Calculations on Ni(CH$_3$N(CH$_3$)CH$_2$C(CH$_3$)O)/NiSi(111) (Ni/Si-terminated) with r²SCAN+rVV10//rev-vdW-DF2 (remark: the same calculation in rev-vdW-DF2 missed its lab check) yield a formation energy (against Ni(s), CH4(g), H2O(g), NH3(g) and H2(g)) of 2.88 eV.
Calculations on CH$_3$C(O)CHC(CH$_2$)O/ScSi(010) (Sc/Si-terminated, axis convention c < a < b) with r²SCAN+rVV10//rev-vdW-DF2 (remark: the same calculation in rev-vdW-DF2 missed its lab check; the program warned about an electronic state) yield a formation energy (against CH4(g), H2O(g) and H2(g)) of 2.62 eV.
Calculations on cyclo[CCCHCH(O)CHCH] adsorbed on Ru(10-15) with optB88-vdW//rev-vdW-DF2 (remark: the same calculation in rev-vdW-DF2 missed its lab check) yield a formation energy (against H2O(g), CH4(g) and H2(g)) of 5.72 eV.
With r²SCAN+rVV10//rev-vdW-DF2, we obtain for TiCl$_2$ adsorbate on the silicon-terminated (111) face of TiSi$_2$ in the C54 structure (remark: the same calculation in rev-vdW-DF2 missed its lab check; some starts fell apart, so it may be short-lived) a formation energy (against Ti(s), HCl(g) and H2(g)) of -3.73 eV.